According to r2SCAN+D3(BJ)-ATM, a nitrogen-for-carbon substitution (NC) in Ti3AlC (space group No. 63) (site fraction 1/6) has a ΔE_sub of -2.13 eV.
According to r2SCAN+SOC, a thallium-for-aluminum substitution (TlAl) in Sr2Pd4Zn3Al (space group No. 115) (site fraction 1/4) (remark: doubtful: it includes the strain energy of another functional's geometry) has a ΔE_sub of 0.75 eV.
According to MACE-MPA-0 (machine-learned potential), a platinum-for-silver substitution (PtAg) in wurtz-stannite AgCd2GaS4 (site fraction 1/4) has a ΔE_sub of 1.38 eV.
At the r2SCAN+rVV10 level, a nickel-for-zinc substitution (NiZn) (site 1 of 2) in monoclinic ZnAs2 (site fraction 1/8) shows a ΔE_sub of 0.79 eV.
According to PET-OMat-S (machine-learned potential), a carbon-for-nitrogen substitution (CN) in BN (space group No. 216) (site fraction 1/27) has a ΔE_sub of 4.16 eV.
At the DFT-PBEsol level, Cl substituting for O (next to 2 Ti) in Sr3NbTi2O9 (space group P-3m1) (1 in 27) shows a ΔE_sub of 3.52 eV.
At the DFT-HSE06 level, a scandium-for-strontium substitution (Sc_Sr) (6-fold site) in palmierite-type Sr3V2O8 (site fraction 1/12) (remark: doubtful: it includes the strain energy of another functional's geometry) shows a ΔE_sub of 1.91 eV.
According to DFT-PBEsol, a substitutional lithium dopant (LiW) in W (space group No. 229) (site fraction 1/32) has a ΔE_sub of 1.47 eV.